Simulation summary

- Ag2CdGeS4 [I-42m], -1% uniaxial strain along [100]: PET-OMat-S (machine-learned potential) atomic volume 24 Å³ per atom
- Ca2ZnAl6 [C2/m]: optPBE-vdW density of states N(E) averaged over approximately E_F ± 0.2 eV 0.379 states/eV per atom
- FeMn₃Hf₂ [R3̄m], uniaxial strain ∥ [0001]: +1%: SevenNet-l3i5 (machine-learned potential) lowest zone-centre optic mode frequency (negative when imaginary) 98.47 cm-1
- In₂Zn₂CoPdTi₂ [P4̄m2]: r²SCAN ρ 8.302 g/cm³, mean nearest-neighbor separation 2.696 angstrom, unit-cell edge length a 4.403 angstrom, lattice constant c 6.412 angstrom, avg. NN distance at the Co site (8 neighbors) 2.684 angstrom
- NbLiF₆ [Fm3̄m]: SevenNet-l3i5+D3(BJ) (machine-learned potential) atomic volume 15 Å³ per atom
- ordered Ge₀.₂₅Si₀.₇₅ [P3m1], biaxially strained by -1.2% in the (0001) plane: PBEsol on HSE06 bands + SOC (remark: doubtful) spherically averaged electron mobility μ_n (300 K) 531.9 cm²/(V s), average electron mobility in the strained plane at 300 K 625.1 cm²/(V s), μ_e,⊥(300 K) along the strain-plane normal 345.3 cm²/(V s), directionally averaged hole mobility at 300 K 4190 cm²/(V s), ⟨μ_h⟩ in the strained plane (300 K) 5247 cm²/(V s), out-of-plane hole mobility at 300 K (normal to the strain plane) 2076 cm²/(V s)
- SnGe3O4 [R3]: GGA-PBEsol maximum phonon frequency at Γ (simulation cell) 482.2 cm-1, energy relative to the composition-weighted average of SnO and GeO in their P213 forms -6.282 meV per atom
- K₂RbCsI₄ [P2/m]: SevenNet-l3i5 (machine-learned potential) atomic volume 51 Å³ per atom
- Zn₅Hg₃S₇Se [P3m1]: r²SCAN E_form -0.7 eV atom⁻¹
- TiZnO₃ [P1̄]: BEEF-vdW atomic volume 15 Å³ per atom
- In₂CdS₄ [I4̄], fixed CdGa₂S₄ cell: GGA-PBEsol direction-averaged hole mass m_h (harmonic mean) 0.309 m₀; vs observed: unstrained In2CdS4 (Fd-3m): hole mass 0.3 m_e
- Al4AuCu [I422]: SOGGA11 E_form -0.3 eV atom⁻¹